Calculated properties

formula & space group & case & theory & result \\
\hline
LaSn$_{2}$Sb & P4/mmm, tetragonal & - & r2SCAN & average DOS within approximately ±0.4 eV of the Fermi level 0.617 states/eV per atom \\
TaCu2Al & Cmmm & - & PBEsol & average DOS within approximately ±0.4 eV of the Fermi level 0.502 states/eV per atom \\
Co2Pt8ZnCd & I4/mmm & at 10 GPa & PBEsol & average DOS within approximately ±0.4 eV of the Fermi level 0.806 states/eV per atom; spin polarisation near the Fermi level -23.49 %; largest local spin magnetic moment μ$_{spin}$ 1.943 μB \\
Ta$_{3}$CN$_{2}$ & Ima2, orthorhombic & - & r2SCAN & average DOS within approximately ±0.4 eV of the Fermi level 0.213 states/eV per atom \\
TiNi2 & Cmcm & - & AM05 & average DOS within approximately ±0.4 eV of the Fermi level 0.860 states/eV per atom \\
L12 Cu$_{3}$Al & Pm-3m, cubic & - & LDA+SOC & average DOS within approximately ±0.4 eV of the Fermi level 0.297 states/eV per atom \\
Ti2VAlC2 & P3m1 & on the lattice of Ti2NbAlC2 & HSE03 & average DOS within approximately ±0.4 eV of the Fermi level 0.310 states/eV per atom \\
Co$_{2}$RuAl$_{2}$ & C2/m, monoclinic & - & PBEsol & average DOS within approximately ±0.4 eV of the Fermi level 0.868 states/eV per atom; spin polarisation near the Fermi level -35.72 %; frequency of the highest optical mode at Γ in the computed cell 415.5 1/cm; largest local spin magnetic moment μ$_{spin}$ 1.344 μB \\
Al$_{2}$Sn$_{2}$Se$_{3}$S & Fmm2, orthorhombic & - & OFR2 & average DOS within approximately ±0.4 eV of the Fermi level 0.272 states/eV per atom \\
Ba10CaLa & I4/mmm & -1% biaxial strain in the (100) plane & PBEsol & average DOS within approximately ±0.4 eV of the Fermi level 1.486 states/eV per atom; ΔE vs. the undeformed cell 0.875 meV atom⁻¹; ⟨σ$_{∥}$⟩ (tension positive) -0.264 GPa \\
Sc$_{4}$Co & P-1, triclinic & - & BLYP & average DOS within approximately ±0.4 eV of the Fermi level 1.244 states/eV per atom \\
Cu$_{2}$SiO$_{4}$ & I-42d, tetragonal & - & PBEsol & average DOS within approximately ±0.4 eV of the Fermi level 0.811 states/eV per atom; spin polarisation near the Fermi level -27.70 %; largest local spin magnetic moment μ$_{spin}$ 0.402 μB \\
YZrB$_{4}$ & P6/mmm, hexagonal & superlattice with a 1 + 1 repeat & rev-vdW-DF2 & average DOS within approximately ±0.4 eV of the Fermi level 0.242 states/eV per atom \\
Y$_{6}$Ag$_{3}$AuIn$_{2}$ & I4mm, tetragonal & - & HSEsol & average DOS within approximately ±0.4 eV of the Fermi level 0.514 states/eV per atom; ΔH$_{mix}$ relative to Y$_{3}$Ag$_{2}$In (P4/mmm) and Y$_{3}$Au$_{2}$In (P4/mmm) -3.273 meV atom⁻¹ \\
Hf$_{2}$Nb$_{2}$Zn & I4/mmm, tetragonal & - & HSE06 & average DOS within approximately ±0.4 eV of the Fermi level 0.789 states/eV per atom; frequency of the highest optical mode at Γ in the computed cell 214.4 1/cm \\
La$_{2}$Co$_{2}$NiPtAs$_{4}$ & C222, orthorhombic & - & r2SCAN & average DOS within approximately ±0.4 eV of the Fermi level 0.486 states/eV per atom; spin polarisation near the Fermi level -12.74 %; largest local spin magnetic moment μ$_{spin}$ 1.529 μB \\
CTiV & P3m1, trigonal & superlattice with a 3 + 3 repeat & PBEsol & average DOS within approximately ±0.4 eV of the Fermi level 0.824 states/eV per atom \\
Ag2CdSe4 & I41/a & - & PBEsol & average DOS within approximately ±0.4 eV of the Fermi level 0.361 states/eV per atom; G$_{H}$ 12.16 GPa; modulus of elasticity (Hill average) 34.03 GPa; C11 70.72 GPa; C12 34.95 GPa; C13 60.29 GPa \\
Rh$_{2}$PdAuNi$_{4}$Ge$_{4}$ & I4mm, tetragonal & - & r2SCAN & average DOS within approximately ±0.4 eV of the Fermi level 0.299 states/eV per atom; frequency of the highest optical mode at Γ in the computed cell 309.6 1/cm; ΔH$_{mix}$ relative to RhPdNi$_{2}$Ge$_{2}$ (P4mm) and RhAuNi$_{2}$Ge$_{2}$ (P4mm) -5.379 meV atom⁻¹ \\
rutile-type IrO$_{2}$ & - & - & WC & average DOS within approximately ±0.4 eV of the Fermi level 0.471 states/eV per atom \\
Fe$_{4}$AlGa$_{3}$Ge$_{4}$ & I4mm, tetragonal & - & SCAN & average DOS within approximately ±0.4 eV of the Fermi level 0.512 states/eV per atom \\
CaMg$_{2}$Zn$_{3}$ & P4/mmm, tetragonal & - & LDA & average DOS within approximately ±0.4 eV of the Fermi level 0.397 states/eV per atom \\
Sc$_{8}$Zr$_{2}$ZnHg & I4/mmm, tetragonal & uniaxially strained by -2% along [110] & HSE06 & average DOS within approximately ±0.4 eV of the Fermi level 0.970 states/eV per atom; ΔE vs. the undeformed cell 2.448 meV atom⁻¹; uniaxial stress (+ tensile, − compressive) -1.403 GPa \\
MnP-type PdGe & - & - & PBEsol & average DOS within approximately ±0.4 eV of the Fermi level 0.270 states/eV per atom; frequency of the highest optical mode at Γ in the computed cell 238.0 1/cm \\